DFT results

At the DFT-PBEsol level, chalcopyrite silver aluminum selenide (pressurized to 1.5 GPa) shows a lowest q = 0 optical phonon frequency ν_opt (minus sign if imaginary) of 17.04 cm-1.
At the vdW-DF-cx level, CS₁₄ (R3̄m) (pressurized to 3 GPa) shows a lowest q = 0 optical phonon frequency ν_opt (minus sign if imaginary) of 47.83 cm-1.
According to DFT-HSE06, ZnInGe₃ (Cm) has a lowest q = 0 optical phonon frequency ν_opt (minus sign if imaginary) of 37.76 cm-1.
According to MACE-MPA-0 (machine-learned potential), CrGa2 (P6/mmm) has a lowest q = 0 optical phonon frequency ν_opt (minus sign if imaginary) of 30.75 cm-1.
At the DFT-r2SCAN level, MgAl₄As₄Se (R3m) (lattice parameters set to CdAl₄As₄Se values) shows a lowest q = 0 optical phonon frequency ν_opt (minus sign if imaginary) of 44.01 cm-1, an average electronic part of the relative permittivity of 7.439, an orientationally averaged refractive index in the long-wavelength limit of 2.728 and a double refraction (ne − no) of -0.060.
According to EAM (force field), WCuAl₄ (P4/mmm) (remark: doubtful: it relaxed to a cell whose proportions differ from the given one's by over 8%) has a lowest q = 0 optical phonon frequency ν_opt (minus sign if imaginary) of 72.32 cm-1.
At the DFT-HSE06 level, HgTe (mercury telluride) (P3₂21) shows a lowest q = 0 optical phonon frequency ν_opt (minus sign if imaginary) of 16.51 cm-1.
According to PET-OMat-S+D3(BJ) (machine-learned potential), HOF (P2₁2₁2₁) has a lowest q = 0 optical phonon frequency ν_opt (minus sign if imaginary) of 63.73 cm-1.